Calculated properties

Compound  Case  Theory  Remark  Charge state stable throughout the bandgap of 4H-SiC [e]
Si dangling bond (backed by three C) with B in place of the Si near the interface of SiO2 on the polar faces of 4H-SiC (model 3)  0.7 Å into the 4H-SiC from its (0001) silicon-face interface with SiO$_{2}$ (interface 1)  r²SCAN  one site in one model; shallow levels aren't counted  0.00